{"compound": "Na5LiF6", "space_group": "P-3m1", "method": "SevenNet-0 (machine-learned potential)", "elastic modulus C44 [GPa]": 29.52}
{"compound": "HfMoN2", "space_group": "P-3m1", "method": "PET-MAD-S 1.6 (machine-learned potential)", "elastic modulus C44 [GPa]": 204.1, "Voigt-Reuss-Hill Poisson ratio ν_VRH": 0.261, "polycrystalline longitudinal sound velocity [km/s]": 6.420, "transverse sound velocity vt of the polycrystalline aggregate [km/s]": 3.653, "Debye temperature derived from elastic moduli [K]": 542.4}
{"compound": "Pd", "space_group": "Fm-3m", "observed": "C44 = 71.73 GPa (fcc, single crystal, 300 K, adiabatic)", "method": "r²SCAN", "elastic modulus C44 [GPa]": 63.35}
{"compound": "ScVC2", "space_group": "R-3m", "method": "PET-MAD-S 1.6 (machine-learned potential)", "elastic modulus C44 [GPa]": 182.5, "Voigt-Reuss-Hill Poisson ratio ν_VRH": 0.199, "polycrystalline longitudinal sound velocity [km/s]": 9.755, "transverse sound velocity vt of the polycrystalline aggregate [km/s]": 5.982, "Debye temperature derived from elastic moduli [K]": 898.0}
{"compound": "RhAl3", "space_group": "P-6m2", "method": "PET-OMat-S (machine-learned potential)", "elastic modulus C44 [GPa]": 2.89, "Voigt-Reuss-Hill Poisson ratio ν_VRH": 0.420}
{"compound": "alpha-WO3", "space_group": "P4/nmm", "observed": "WO3 (phase not stated): Debye temperature = 380 K (1 to 55 K, calorimetric, heat capacity)", "method": "PET-OMat-S (machine-learned potential)", "remark": "doubtful", "elastic modulus C44 [GPa]": 68.43, "Voigt-Reuss-Hill Poisson ratio ν_VRH": 0.258, "polycrystalline longitudinal sound velocity [km/s]": 7.535, "transverse sound velocity vt of the polycrystalline aggregate [km/s]": 4.306, "Debye temperature derived from elastic moduli [K]": 586.2}
{"compound": "Mg2ZrSnO6", "space_group": "P4/mmm", "method": "SevenNet-l3i5 (machine-learned potential)", "elastic modulus C44 [GPa]": 44.00}
{"compound": "wurtzite GaP", "space_group": "P63mc", "observed": "GaP (F-43m): Poisson's ratio = 0.305 (298 K), Knoop hardness = 950 kgf/mm², or 9.32 GPa (25 g load, orientation-dependent), longitudinal speed of sound = 6.32 km/s (298 K), transverse speed of sound = 3.75 km/s; GaP (zincblende, F-43m): Debye temperature = 445 K", "method": "GFN1-xTB (tight binding)", "elastic modulus C44 [GPa]": 32.17, "Voigt-Reuss-Hill Poisson ratio ν_VRH": 0.262, "calculated Vickers hardness (empirical relation) [GPa]": 5.910, "polycrystalline longitudinal sound velocity [km/s]": 5.717, "transverse sound velocity vt of the polycrystalline aggregate [km/s]": 3.248, "Debye temperature derived from elastic moduli [K]": 380.6}
{"compound": "HgZn2Sn3P6", "space_group": "P-4m2", "method": "PET-MAD-S 1.6 (machine-learned potential)", "elastic modulus C44 [GPa]": 48.75}
{"compound": "LaLiGa3", "space_group": "I-4m2", "method": "PET-MAD-S 1.6 (machine-learned potential)", "elastic modulus C44 [GPa]": 45.32, "Voigt-Reuss-Hill Poisson ratio ν_VRH": 0.241, "polycrystalline longitudinal sound velocity [km/s]": 4.416, "transverse sound velocity vt of the polycrystalline aggregate [km/s]": 2.580, "Debye temperature derived from elastic moduli [K]": 314.9}
{"compound": "Pt2RhCu9", "space_group": "P4/mmm", "method": "MACE-MPA-0 (machine-learned potential)", "elastic modulus C44 [GPa]": 90.26}
{"compound": "FeMn2Ni", "space_group": "P4/mmm", "method": "SevenNet-l3i5 (machine-learned potential)", "remark": "not the ground state; doubtful: it relaxed to a cell whose proportions differ from the given one's by over 8%", "elastic modulus C44 [GPa]": 162.3, "Voigt-Reuss-Hill Poisson ratio ν_VRH": 0.435, "polycrystalline longitudinal sound velocity [km/s]": 7.608, "transverse sound velocity vt of the polycrystalline aggregate [km/s]": 2.572, "Debye temperature derived from elastic moduli [K]": 393.9}
{"compound": "GaAl2N3", "space_group": "P3m1", "method": "SevenNet-0 (machine-learned potential)", "elastic modulus C44 [GPa]": 83.05, "Voigt-Reuss-Hill Poisson ratio ν_VRH": 0.287, "calculated Vickers hardness (empirical relation) [GPa]": 14.62, "polycrystalline longitudinal sound velocity [km/s]": 8.810, "transverse sound velocity vt of the polycrystalline aggregate [km/s]": 4.818, "Debye temperature derived from elastic moduli [K]": 719.3}
{"compound": "Ca4Li2PbBi", "space_group": "R-3m", "method": "PET-OMAD-S (machine-learned potential)", "elastic modulus C44 [GPa]": 15.65}
{"compound": "Cd2AsCl", "space_group": "R3m", "method": "PBEsol", "remark": "doubtful", "elastic modulus C44 [GPa]": 5.69, "Voigt-Reuss-Hill Poisson ratio ν_VRH": 0.364, "polycrystalline longitudinal sound velocity [km/s]": 3.093, "transverse sound velocity vt of the polycrystalline aggregate [km/s]": 1.431, "Debye temperature derived from elastic moduli [K]": 156.9}
{"compound": "YInN2", "space_group": "P3m1", "method": "PET-OMAD-S (machine-learned potential)", "elastic modulus C44 [GPa]": 41.97, "Voigt-Reuss-Hill Poisson ratio ν_VRH": 0.366, "polycrystalline longitudinal sound velocity [km/s]": 5.310, "transverse sound velocity vt of the polycrystalline aggregate [km/s]": 2.439, "Debye temperature derived from elastic moduli [K]": 320.9}
{"compound": "Mg3ZnSe4", "space_group": "P-43m", "method": "PBE", "elastic modulus C44 [GPa]": 25.59, "Voigt-Reuss-Hill Poisson ratio ν_VRH": 0.331, "polycrystalline longitudinal sound velocity [km/s]": 4.468, "transverse sound velocity vt of the polycrystalline aggregate [km/s]": 2.243, "Debye temperature derived from elastic moduli [K]": 252.6}
{"compound": "LaScAl2O6", "space_group": "P-3m1", "method": "MACE-MPA-0+D3(BJ) (machine-learned potential)", "elastic modulus C44 [GPa]": 124.5}
{"compound": "TlVC2", "space_group": "R3m", "method": "PET-MAD-S 1.6 (machine-learned potential)", "elastic modulus C44 [GPa]": 21.05, "Voigt-Reuss-Hill Poisson ratio ν_VRH": 0.369, "polycrystalline longitudinal sound velocity [km/s]": 4.601, "transverse sound velocity vt of the polycrystalline aggregate [km/s]": 2.095, "Debye temperature derived from elastic moduli [K]": 287.8}
{"compound": "CdZnSSe", "space_group": "P3m1", "method": "Stillinger-Weber (force field)", "elastic modulus C44 [GPa]": 31.52, "Voigt-Reuss-Hill Poisson ratio ν_VRH": 0.268, "polycrystalline longitudinal sound velocity [km/s]": 4.744, "transverse sound velocity vt of the polycrystalline aggregate [km/s]": 2.672, "Debye temperature derived from elastic moduli [K]": 307.6}
{"compound": "Pt6BiSb", "space_group": "I4mm", "method": "PET-OMAD-S (machine-learned potential)", "elastic modulus C44 [GPa]": 37.40, "Voigt-Reuss-Hill Poisson ratio ν_VRH": 0.383, "polycrystalline longitudinal sound velocity [km/s]": 3.501, "transverse sound velocity vt of the polycrystalline aggregate [km/s]": 1.525, "Debye temperature derived from elastic moduli [K]": 199.4}
{"compound": "NiCu2AuSn2", "space_group": "I4mm", "method": "PET-OMat-S (machine-learned potential)", "elastic modulus C44 [GPa]": 52.34}
{"compound": "WMoGe2Si2", "space_group": "P4mm", "method": "PET-OMat-S (machine-learned potential)", "elastic modulus C44 [GPa]": 144.3, "Voigt-Reuss-Hill Poisson ratio ν_VRH": 0.194, "polycrystalline longitudinal sound velocity [km/s]": 6.326, "transverse sound velocity vt of the polycrystalline aggregate [km/s]": 3.897, "Debye temperature derived from elastic moduli [K]": 525.1}
{"compound": "TiAs", "space_group": "Fm-3m", "method": "PBEsol", "elastic modulus C44 [GPa]": 41.28}